Simulation summary

We ran DD-PBE0 on HSE06 geometries on V_N-Mg_B in h-BN (space group P63/mmc) (at the measured lattice, charge +1, spin 1/2, about Cs symmetry, nucleus: B with 3 N at 1.42 to 1.44 Å, 1.42 Å from the atom with the most spin, mean of 2 alike) and found that its a_iso(¹¹B) is -11.5 MHz, its axial part b of the boron-11 hyperfine tensor (where A∥ = a + 2b) is 2.51 MHz, its ¹¹B quadrupolar coupling constant CQ is 3.80 MHz and its spin density integrated over the atom's Voronoi cell is 0.000 electrons.